compound & space group & case & theory & remark & result \\
\hline
Ru3Pt2Ni & P3m1 & (11-20) surface, 6.8 Å film & DFT-HSE06 & doubtful: it includes the strain energy of another functional's geometry & γ$_{surf}$ 2.69 J m⁻² \\
rhombohedral RuSn$_2$HfBa$_4$O$_{12}$ & #166 & - & DFT-r2SCAN & - & density 7.024 g/cm³; mean distance to the closest neighbouring atom 2.189 Å; lattice parameter a 5.905 Å; c lattice constant 29.55 Å; average distance between Ru and its 6 nearest neighbours 2.016 Å; average distance between Sn and its 6 nearest neighbours 2.075 Å \\
hexagonal Al$_3$Cu$_2$Y & #191 & Ca$_{\mathrm{Y}}$, site fraction 1/6 & r2SCAN+D3(BJ)+SOC & doubtful: it includes the strain energy of another functional's geometry & substitutional energy 0.71 eV \\
rhombohedral AlBiO$_3$ & #161 & Pt$_{\mathrm{Bi}}$, site fraction 1/8 & DFT-r2SCAN & - & substitutional energy 4.16 eV \\
tetragonal AlGa$_2$ & #123 & (001) surface, 6.1 Å thick & DFT (LDA) & - & γ$_{surf}$ 0.73 J m⁻² \\
rhombohedral Al$_4$Cu$_2$Co & #166 & - & DFT-r2SCAN & - & volume 13.3 Å³/atom \\
InAg & - & (100) slab, thickness: approx. 13 Å, indexing: ordered cell, substitution: Al for outermost In & DFT-r2SCAN & doubtful & DOS within ~0.2 eV of E$_F$ 0.301 states/eV per atom \\
tetragonal ordered In$_{0.8}$Ga$_{0.2}$P & #119 & - & HSEsol & - & electron effective mass 0.09 m0 \\
orthorhombic SnLa$_2$O$_5$ & #55 & Ga$_{\mathrm{Sn}}$, site fraction 1/4 & DFT-HSE06 & - & calculated largest E$_g$ near the Fermi energy 2.982 eV; calculated HOMO-LUMO energy gap ΔE$_{HL}$ 0.000 eV; net spin magnetisation per cell 1 μ_B; largest atomic spin magnetic moment 0.236 μ_B \\
cubic AlMoV$_6$ & #200 & neutral Mo$_{\mathrm{V}}$, 32-atom supercell & DFT-r2SCAN & - & DOS within ~0.4 eV of E$_F$ 0.964 states/eV per atom \\
tetragonal Mg$_3$BN$_3$ (magnesium boron nitride) & #123 & Ca$_{\mathrm{Mg}}$ (5-fold site), site fraction 1/24 & DFT-PBEsol & - & calculated largest E$_g$ near the Fermi energy 0.260 eV; calculated HOMO-LUMO energy gap ΔE$_{HL}$ 0.260 eV \\
4Hc-TaSe2 & P63mc & Sn substituting for Se (site 1 of 4), 1 in 24 & rev-vdW-DF2 & doubtful: it includes the strain energy of another functional's geometry & substitutional energy 2.27 eV \\